{"compound": "tetragonal CeCoIn₅", "space_group": "#123", "method": "r2SCAN", "net magnetic moment μ [μ_B/atom]": 0.00}
{"compound": "monoclinic MgMnF₅", "space_group": "#14", "method": "HSE06", "computed smallest direct gap [eV]": 4.22}
{"compound": "tetragonal LiGdOSe", "space_group": "#129", "method": "r2SCAN", "net magnetic moment μ [μ_B/atom]": 0.00}
{"compound": "hexagonal Hf₄SnC₂Sb", "space_group": "#187", "method": "r2SCAN", "atomic volume [Å³ per atom]": 17.3}